First-principles data

Compound & Symmetry & Case & Theory & Calculated min. direct gap [eV] \\
\hline
MgTiRhAl & F-43m & - & DD-r²SCANH & 1.701 \\
TlMgCuS$_2$ & P2/c, No. 13 & at 1.5 GPa & MS0 & 1.768 \\
Ca$_3$Cu$_2$Zn$_2$P$_4$ & P$\bar{3}$m1, No. 164 & - & r²SCAN+rVV10 & 0.598 \\
ordered In$_{0.8}$Al$_{0.2}$As & I$\bar{4}$m2, No. 119 & on the lattice of In4AlP5 & DFT-LDA & 0.510 \\
ordered Ge$_{0.4}$Si$_{0.6}$ & Cm, No. 8 & - & HSE12s & 1.363 \\
BaHfAs$_2$O$_8$ & C2/m, No. 12 & on the lattice of BaTiAs2O8 & HLE17 & 4.494 \\
RbMgH$_2$F & P4/mmm, No. 123 & +2.25% uniaxial strain along [110] & DFT-LDA & 1.883 \\
B6Sb5P & P31m & +3% shear strain between [11-20] and [0001] & HSE & 1.642 \\